First-principles data

TiN-gated GaN with an 8-monolayer nitride barrier (layer sequence 7×Al, 1×Ga) and In in channel monolayer 2 at strain ε = −2.4% by PBE (remark: planes in order from the GaN) => sheet density 18.7 10¹²/cm², mean barrier height 1.93 eV, least buckling of a nitride plane 0.61 Å, depth of the electron gas 3.80 Å, subband splitting 1.04 eV
TiC/AlN (14 ML)/GaN at −0.4% strain with In in channel layer 2 by LDA (remark: planes in order from the GaN) => sheet density 26.9 10¹²/cm², mean barrier height 2.25 eV, least buckling of a nitride plane 0.55 Å, depth of the electron gas 3.43 Å, subband splitting 0.893 eV